According to GW (G0W0 from PBE), magnesium oxide (at p = 20 GPa) has a calculated smallest direct gap of 8.421 eV. Experiment gives MgO (rocksalt, Fm-3m) at ambient pressure a band gap of 7.5 eV (direct).
At the HSEsol level, BaFe₂TiO₆ (space group R3) ([0001] axis strained by +2%, remaining dimensions unchanged) shows a calculated smallest direct gap of 2.958 eV and a largest spin moment on one atom of 4.116 μB.
According to GGA-PBEsol, Sc₂InGaO₆ (space group P-6m2) has a calculated smallest direct gap of 2.616 eV.
According to HSE06@PBE, barium tetrafluorostannate (space group P4/nmm) (+1% strain applied along the [110] axis) has a calculated smallest direct gap of 4.372 eV.
According to GFN1-xTB (tight binding), GeSi₃ (space group Fmm2) (remark: doubtful: the gap is so narrow that the bands may be crossed or inverted) has a calculated smallest direct gap of 0.274 eV.
At the HSE level, In₃GaTe₂Se₂ (space group P3m1) (biaxial ε_∥ = +1.5%, (0001) plane) (remark: doubtful: the step to a band edge, which was taken from another method's bands, may not hold here) shows a calculated smallest direct gap of 0.528 eV.
At the DFT-LDA level, Ga₅Al₃Se₆S₂ (space group P3m1) (biaxial ε_∥ = -1%, (0001) plane) shows a calculated smallest direct gap of 1.115 eV.
According to GW (G0W0 from PBE), CsCl-type cesium hydride (space group Pm-3m) has a calculated smallest direct gap of 4.570 eV. Experiment gives CsH (Fm-3m) a band gap of 4.4 eV (at zero pressure).